According to r2SCAN meta-GGA, Ti2Ir2In (space group P4/mbm, tetragonal) has an average DOS within approximately ±0.4 eV of the Fermi level of 0.617 states/eV per atom. According to r2SCAN meta-GGA, a substitutional N impurity at the O site (site 1 of 9) in TiO (space group Pm, monoclinic) (substitution level 1/18) has an average DOS within approximately ±0.4 eV of the Fermi level of 0.148 states/eV per atom. At the r2SCAN+SOC level, PtAgF6 (space group R-3, rhombohedral) shows an average DOS within approximately ±0.4 eV of the Fermi level of 0.674 states/eV per atom. At the r2SCAN meta-GGA level, a substitutional Cl impurity at the C site in α-Ta2C (space group P-3m1, trigonal) (Cl doping level: 16.7%) shows an average DOS within approximately ±0.4 eV of the Fermi level of 0.387 states/eV per atom. According to DFT (PBEsol), ordered La4Ge2.5Sn0.5 (space group I-4, tetragonal) has an average DOS within approximately ±0.4 eV of the Fermi level of 0.621 states/eV per atom. At the r2SCAN+SOC level, Hf3Nb6Al5Hg (space group Amm2, orthorhombic) (middle one of the dopant pairs) shows an average DOS within approximately ±0.4 eV of the Fermi level of 0.670 states/eV per atom. At the DFT-LDA level, the neutral Ta vacancy in Ta2NbRu (space group Fm-3m, cubic) (cell size N_atoms = 32) shows an average DOS within approximately ±0.4 eV of the Fermi level of 0.777 states/eV per atom. According to DFT (PBEsol), a substitutional P impurity at the N site (site 1 of 6) in Hf3Zr2TaN6 (space group P3m1, trigonal) (P doping level: 16.7%) has an average DOS within approximately ±0.4 eV of the Fermi level of 0.318 states/eV per atom.